DFT results

Q: What does LDA (VWN) give for MoSeTe (R3m, no. 160) (+1.5% [1-100]/[0001] shear strain)?
A: The theoretical minimum vertical band gap is 1.363 eV.

Q: What does DFT (PBEsol) give for gadolinium oxyselenide (I4/mmm, no. 139) (in the Gd2O2Te lattice)?
A: The net spin moment is 2.80 μ_B/atom.

Task: estimate the DFT (r2SCAN) result for K6TiMn2F18 (P-3m1).
Answer: maximum spin magnetic moment on a single atom 2.830 Bohr magnetons

Q: What does DFT (r2SCAN) give for CaIn2Si2 (calcium indium silicide) (P4mm, no. 99) (under biaxial strain of +1% in the (001) plane)?
A: The relative change in the (001) interplanar spacing is -0.591 %.

Task: estimate the PBE+D3 result for CuCNTe (R3m).
Answer: average volume per atom 23.5 Å3/atom

Task: estimate the SevenNet-0+D3(BJ) (machine-learned potential) result for ordered Ba0.5Sr0.5Zr0.5Ti0.5O3 (P4/n, no. 85).
Answer: frequency of the highest optical mode at Γ in the computed cell 806.0 cm^-1 and relative energy E_rel (reference: I-4 ordering) -3.574 meV per atom

Task: estimate the DFT (PBE) result for cubic cesium lead chloride (Pm-3m, no. 221).
Answer: enthalpy of formation -1.57 eV/atom

Task: estimate the SCAN result for Nb6Zn7 intermetallic (R-3m, no. 166).
Answer: mean density of states in a window of roughly ±0.4 eV centred on E_F 0.565 states/eV per atom

Task: estimate the BLYP result for ZrIr intermetallic (Pm-3m, no. 221) (remark: doubtful).
Answer: mean density of states in a window of roughly ±0.2 eV centred on E_F 1.062 states/eV per atom and mean Fermi velocity ⟨v_F⟩ 4.884 10⁵ m/s

Q: What does DFT (PBE) give for a two-dimensional crystal of S2Se2SnTi?
A: The mean density of states in a window of roughly ±0.2 eV centred on E_F is 0.153 states/eV per atom.

Task: estimate the DFT (r2SCAN) result for WC-type niobium nitride.
Answer: softest optical mode frequency at q = 0 (negative if unstable) 520.2 cm^-1

Q: What does hybrid DFT (HSE06) give for LaO3Sb (P21/m, no. 11)?
A: The theoretical VBM–CBM gap is 3.03 eV.